DFT results

Calculations on a (10-11) grain boundary in Ru with S for its roomy atom with r2SCAN (our DFT code, relaxing) yield an average segregation energy per defect of -0.546 eV, a specific grain-boundary energy of -0.0707 J/m^2, a grain-boundary free volume of 1.17 Å and an area-specific resistance (ASR) of 0.5997 fΩ m².

Calculations on the Si(0)→Si(3+)→O diffusion step of Ge (Si(110)/SiO2 interface, model G, entry 7, r(Si-Si) = 2.42 Å, θ(Si-O-Si) = 128°, ε = +4.0%) with PET-MAD (a learned potential) yield a formation energy E_f relative to the atom in bulk crystalline Si of 1.68 eV and a final-state energy relative to the initial state of the hop of 0.628 eV.

With kinetic Monte Carlo on PET-MAD (a learned potential), we obtain for oxygen on the (0001) face of ruthenium after a 1.5-langmuir dose of O2 at 200 K an O coverage of 0.46 ML.

With r2SCAN (VASP, unrelaxed, k points: 4), we obtain for the Ga_Si defect coordinated to 1 Ge and 3 Si at site 1 in plane 4 of Si0.5Ge0.5/a-Ti0.33(Si,Ge)0.67 junction sample 2 a segregation energy relative to the bulk of 0.164 eV and a ΔSBH for electrons of 0.436 eV.

With r2SCAN (VASP, free layers: 2, k points: 12, layers: 4, spin orbit: False), we obtain for oxygen adsorbed on -3.8%-strained Ir(111) with a subsurface Co layer an O adsorption energy at 1/4 ML coverage of -3.21 eV, a differential O adsorption energy from 1/4 to 1/2 ML of -0.633 eV, a work function shift at 1/4 ML coverage of 0.09 eV and an ω⊥ of adsorbed O at θ = 1/4 ML of 572 cm^-1.

With r2SCAN (our DFT code), we obtain for O_ads on Ag(111) covered with one monolayer of Al (strain = +3%) an O adsorption energy at 1/4 ML coverage of -4.34 eV, a differential O adsorption energy from 1/4 to 1/2 ML of -5.11 eV, a differential adsorption energy of oxygen on going from 1/2 to 1 monolayer of -6.04 eV and a work function shift at 1/4 ML coverage of -0.09 eV.

With PET-MAD (a learned potential), we obtain for a Ru (20-23) GB with a compressed-site vacancy and with O segregated to interstice 1 and S to the expanded substitutional site an average segregation energy per defect of -1.68 eV, a specific grain-boundary energy of 0.0348 J/m^2 and a grain-boundary free volume of 1.04 Å.

Calculations on the Ge jump along Si⁰→Ge→CH2 (Si³⁺ replaced by Ge, O by CH2) in SiO2/Si(110) interface structure G (entry no. 7, r(Si–Si) = 2.42 Å, θ(Si–O–Si) = 128°) strained by +4.0% with r2SCAN (CP2K, relaxed) yield a formation energy E_f relative to the atom in bulk crystalline Si of 1.76 eV and a final-state energy relative to the initial state of the hop of 0.0379 eV.

Calculations on a Σ3 twist (110) grain boundary in Mo with S in hole 3 and S for its tight atom with PET-MAD (a learned potential) yield an average segregation energy per defect of -0.546 eV and a grain-boundary free volume of 0.969 Å.

With the mean of r2SCAN and BEEF-vdW, we obtain for O2 on O-precovered Os(0001) (θO = 3/8 ML, O adjacent to the pair) an O2 dissociation activation energy Ea of 0.00 eV, a ΔE for dissociative adsorption of O2 of -3.52 eV and a work function Φ before O2 reaches the surface of 5.70 eV.

Calculations on O-covered Hf(0001) under a strain of +3% with the mean of r2SCAN and BEEF-vdW yield an O adsorption energy at 1/4 ML coverage of -6.32 eV, a differential O adsorption energy from 1/4 to 1/2 ML of -6.15 eV, an ω⊥ of adsorbed O at θ = 1/4 ML of 429 cm^-1 and an energy to exchange the top two layers with adsorbed oxygen of 0.00 eV atom⁻¹.

With LDA (CP2K, on a learned potential's structure), we obtain for the Cu grain boundary (Σ3, twist, (110) plane) an area-specific resistance (ASR) of 0.1174 fΩ m².

With r2SCAN (VASP, relaxed), we obtain for Al for Si in plane 3 (site 1, with 4 Si as neighbours) at a contact of amorphous Mo0.33Si0.67 on Si, sample 1 a segregation energy relative to the bulk of -0.316 eV, a ΔSBH for electrons of 0.443 eV and a ΔV on dopant incorporation of 1.55 Å3.

With PET-MAD (a learned potential), we obtain for O-covered Pt(111) under a strain of -4.8% an O adsorption energy at 1/4 ML coverage of -1.70 eV, a differential O adsorption energy from 1/4 to 1/2 ML of -1.15 eV, a differential adsorption energy of oxygen on going from 1/2 to 1 monolayer of 1.09 eV and an ω⊥ of adsorbed O at θ = 1/4 ML of 513 cm^-1.

Calculations on sample 2 of the junction between amorphous Ti0.50Ge0.50 and the underlying Ge with one B atom in an interstice of the film (site 1, coordination shell of 3 Ti and 5 Ge) with PET-MAD (a learned potential, unrelaxed) yield a segregation energy relative to the bulk of -0.579 eV.

Calculations on the Se-doped a-Ti0.50Si0.50/Si contact (sample 23, dopant on Si site 11 in the film, coordination 6 Ti + 3 Si) with r2SCAN (VASP, relaxed) yield a segregation energy relative to the bulk of -0.941 eV, a ΔSBH for electrons of 0.0125 eV and a ΔV on dopant incorporation of 3.96 Å3.

Calculations on a Σ7 twist (111) grain boundary in Cu with C in hole 1 and C in hole 3 with PET-MAD (a learned potential) yield an average segregation energy per defect of -0.216 eV, a specific grain-boundary energy of 0.191 J/m^2 and a grain-boundary free volume of 0.383 Å.

Calculations on B for Si in plane 5 (site 3, with 1 Ge and 3 Si as neighbours) at a contact of amorphous Ti0.50(Si,Ge)0.50 on Si0.5Ge0.5, wide sample 3 with a tunnelling model on r2SCAN (VASP, relaxed) yield a log10 of the specific contact resistance in Ω cm² of -9.28.

Calculations on O2 on a monolayer of Os on Ni(111) at +8% strain, with oxygen at 3/4 ML with PET-MAD (a learned potential) yield an O2 dissociation activation energy Ea of 0.00 eV and a ΔE for dissociative adsorption of O2 of -4.58 eV.

Calculations on O2 on 1 ML Os/Ir(111) at an oxygen coverage of 3/4 ML with PET-MAD (a learned potential) yield an O2 dissociation activation energy Ea of 0.00 eV and a ΔE for dissociative adsorption of O2 of -4.89 eV.

Calculations on H3C-SiF3 bond activation by insertion of B(OH) with ωB97M-V (PySCF) yield a ΔE‡_ins of 94.35 kJ mol⁻¹, a ΔrE of -185.28 kJ mol⁻¹ and a ΔEST of the inserting species of 311.74 kJ mol⁻¹.

With DFT (r2SCAN), we obtain for a Σ3(111) grain boundary in Mo with O in hole 3, in a 2-fold cell an average segregation energy per defect of -1.89 eV, a grain-boundary free volume of 0.480 Å and an area-specific resistance (ASR) of 0.9359 fΩ m².

With r2SCAN (VASP, relaxed), we obtain for the antimony dopant replacing silicon at site 1 of plane 1, next to 3 Ti, 2 Ge and 1 Si atoms, at the interface between Si0.5Ge0.5 and amorphous Ti0.62(Si,Ge)0.38 (sample 3) a segregation energy relative to the bulk of -1.38 eV, a ΔSBH for electrons of 0.0331 eV and a ΔV on dopant incorporation of 6.94 Å3.

Calculations on C_Si at the a-Ti0.50Si0.50/Si contact (sample 2, plane 1, site 1, neighbours: 3 Ti, 3 Si) with PET-MAD (a learned potential, unrelaxed) yield a segregation energy relative to the bulk of -0.694 eV.